{"compound": "HfZn", "space_group": "Cmcm, #63", "system": "(112) facet", "method": "PBEsol", "vacuum work function [eV]": 4.10}